DFT results

Calculations on orthorhombic Tl2AlZn3Y3La3 (No. 44) with vdW-DF yield a ΔHf of -0.35 eV atom⁻¹.

With HSE06, we obtain for hexagonal CuBa2LiAs2 (No. 187) (remark: doubtful: it includes the strain energy of another functional's geometry) a ΔHf of -1.03 eV atom⁻¹.

With MACE-MPA-0 (machine-learned potential), we obtain for tetragonal MnPtNi2 (No. 123) a ΔHf of -0.26 eV atom⁻¹.

Calculations on triclinic Sn2Ge2RuP4 (No. 1) with PBEsol yield a ΔHf of -0.19 eV atom⁻¹.

Calculations on monoclinic BiSc3SbTe (No. 15) with PBEsol (remark: doubtful: it relaxed to a cell whose proportions differ from the given one's by over 8%) yield a ΔHf of -0.99 eV atom⁻¹.

With AM05, we obtain for monoclinic AuRb3CsI2Cl (No. 6) (remark: doubtful: it includes the strain energy of another functional's geometry) a ΔHf of -1.28 eV atom⁻¹.

Calculations on tetragonal Ti2Zr3Zn (No. 123) with PBEsol yield a ΔHf of -0.05 eV atom⁻¹.

With MS-PBEl, we obtain for orthorhombic In2TlMo3Hf6 (No. 65) a ΔHf of -0.23 eV atom⁻¹.